With AM05, we obtain for monoclinic AlGaInTe3 (space group C2/m, monoclinic) (remark: doubtful: it includes the strain energy of another functional's geometry) an alloy formation enthalpy from the C2/m parent compounds In2GaTe3 and Al2GaTe3 of 4.635 meV atom⁻¹.